Q: What does HSE06 ΔSCF on HSE06+D3(BJ) geometries give for a Sn atom (bonded to 4 O at 2.06 to 2.14 Å and 1 Al at 2.66 Å; 1.9 Å from the defect's centre; 2.0 Å into the SnO from the interface) at a regular Sn-Al bond with added H (charge +1; 0.3 Å into the SnO from the interface) in a stack of a-Al2O3/SnO(001) (remark: atoms' shifts narrowly missed their lab check; one small model of the interface; the passivant doesn't stay bonded at the defect; the named bond stays whole, and another breaks)?
A: The Sn 3d core-level shift relative to the mean binding energy inside defect-free SnO is 0.69 eV.

Q: What does r²SCAN ΔSCF give for Sn on Si's site next to interstitial Na in alpha-quartz SiO2 (P3221) (charge +1, atom: Sn with 4 O at 1.91 to 1.94 Å, part of the defect) (remark: such values missed their lab check, which had only other elements)?
A: The ΔEB(Sn 3d) relative to Sn_Si (q = 0) is 0.94 eV, the initial-state contribution to the Sn 3d core-level shift relative to substitutional Sn on the Si site in charge state 0 is 0.96 eV and the final-state contribution to the Sn 3d core-level shift relative to Sn on the Si site in charge state 0 is -0.02 eV.